With r2SCAN+rVV10, we obtain for a free-standing (010) slab of nonpolar orthorhombic (Pbcn) ZrO₂ with 5 cation layers (pristine surface, indexed using lattice parameters 5.0, 5.6 and 5.2 Å) (remark: not checked against measurements; the Pbcn crystal isn't quite a minimum; it may have no barrier to the lower form; only metastable; the k-mesh can miss a band edge) an EEA from the bulk CB edge on the high-vacuum-level side of the film of 0.12 eV and a bulk-referenced electron affinity (lower-vacuum-level side) of 0.08 eV.